{"compound": "bare TiN(100)", "system": "reaction [C6H5N]H* + TiBr4 → [C6H5N]TiBr3* + HBr at a full inhibitor layer of aniline (bound by aniline → C6H6N* + ½ H2; 4.5 per nm²), less one molecule per cell,, 1.78 nm² cell", "method": "r2SCAN+rVV10", "remark": "not checked against measurements", "overall reaction energy, separated reactants to separated products [eV]": -0.93}
{"compound": "Ru(0001), with a quarter layer of O in hcp hollows (2×2)", "system": "reaction Hf(OtBu)4 → C16H35HfO4* + H* (by C-H scission, on the surface's metal atoms; Hf(OtBu)4 = tetrakis(tert-butoxo)hafnium), 1.76 nm² cell", "method": "r2SCAN+rVV10", "remark": "not checked against measurements; other bonds change too", "E(adsorbed products) − E(separated reactants), with the surface annealed [eV]": -2.22}
{"compound": "Co (0001), bare", "system": "reaction CCTBA → C12H9Co2O6* + H* (by C-H scission; CCTBA = dicobalt hexacarbonyl tert-butylacetylene), 1.47 nm² supercell", "method": "rev-vdW-DF2//r2SCAN+rVV10", "remark": "not checked against measurements", "ΔE_rxn (separated reactants → adsorbed products) [eV]": -4.80}
{"compound": "amorphous SiO2 with 4.1 OH per nm², carrying the product of O-H* + Mo(MeCp)(CO)2(NO) → O-Mo(CO)2(NO)* + MeCpH", "system": "reaction Mo(CO)2(NO)* + H2 → Mo(CO)(NO)(H2)* + CO, 1.45 nm² supercell", "method": "r2SCAN+rVV10", "remark": "not checked against measurements; one patch of a glass that a learned potential made; the slab has a lower form", "ΔE_rxn (separated reactants → adsorbed products) [eV]": 1.13, "overall reaction energy, separated reactants to separated products [eV]": 1.46, "reaction energy for desorption of the gaseous product [eV]": 0.33}